Computed values

the gas-phase reaction ZnHF → ZnF + H was studied in PBE0-D3(BJ), where its bond dissociation enthalpy at 298 K equals 325.8 kJ/mol and its reaction entropy at 298 K and 1 bar equals 115 J/(mol K).

A Zn atom (bonded to 4 O; 3.42 Å from the defect) at an O vacancy (charge +2; the missing O was bonded to 1 In and 2 Ga; nearest metals Ga at 2.6 Å, In at 2.7 Å, Ga at 3.1 Å, Ga at 3.3 Å and Zn at 3.4 Å) in amorphous InGaZnO_x (In/Ga/Zn molar ratio 1/4/1) was studied in DFT (r2SCAN) (remark: not checked against measurements; a learned potential made the glass; includes a lasting rearrangement of the glass; without the cell's charged background, about 0.2 eV higher per unit of positive charge; with the core hole its sign may differ), where its initial-state Zn 1s binding-energy shift (relative to its element's mean in the defect-free film) equals 0.35 eV and its initial-state Zn 1s binding-energy shift (relative to the same atom without the defect) equals -0.12 eV.

Ga/F co-substituted tetragonal ZrO2 of space group P42/nmc, with Ga on 6.25% of cation sites and F on 3.12% of anion sites (zero external stress, random alloy modelled by one Zr30Ga2O62F2 SQS) was studied in r2SCAN+rVV10 (remark: this method missed its lab check), where its energy relative to the polar Pca21 phase equals 5.3 meV per formula unit.

The reaction Si-CH3 + H2 → Si-H + CH4 of one molecule with one Si-CH3 bond in organosilicate glass (SiCOH) in porous form (methyl:Si = 2:3, cell formula Si27C18O45H54) (final state, single site selected for low E_TS, initially d(Si–C) = 1.84 Å, attacked Si bonded to 3 O + 1 C, leaving C to 3 H + 1 Si at θ = 110°, 111°, 111° from this bond) was studied in r2SCAN+rVV10 (remark: the glass is a bond-switching model), where its Bader charge of the attacked Si equals 3.12 e and its Bader charge of the molecule's attacking H equals -0.67 e.

Within DFT (r2SCAN), 4H-SiC (P63mc) with a substitutional Sn concentration of 1.3×10²¹/cm³ (2.78% of C lattice sites) (neutral dopants periodically arranged on hexagonal sites (4 Si neighbors, symmetry 3m), undoped lattice constants from r2SCAN, SOC omitted) (remark: not checked against measurements; another form is close in energy, and other methods may prefer it) is found to have a shift of the conduction band edge on doping (aligned at the host's cores) of -0.069 eV, a spectral weight kept by the conduction band edge of 92 % and a share of the conduction band edge on Sn of 5.4 %.

Within hybrid DFT (HSE06), Sc2Pd (space group Fd-3m) (r2SCAN-relaxed structure) (remark: it has a gap, or nearly one, in some functional, so may be no metal) is found to have a product ρλ of resistivity and mean free path (constant mean free path) of 29.2 ×10⁻¹⁶ Ω m².

wz-Al0.83Sc0.17N with a cation-site Gd concentration of 2.08% (zero stress, one Al39Sc8GdN48 SQS supercell, best unconstrained minimum-energy path found for switching 48 f.u.) was studied in DFT (r2SCAN) (remark: not checked against measurements), where its switching barrier equals 73.7 meV per formula unit.

Within HSE06//r2SCAN+rVV10, hydroxylated monoclinic ZrO2(-111), with 4.5 bridging OH per nm², after replacing 0.8 OH per nm² by Cl (1.33 nm² slab cell) is found to have a shift of the vacuum level from the unmodified surface (against the potential deep in the slab) of 0.31 eV.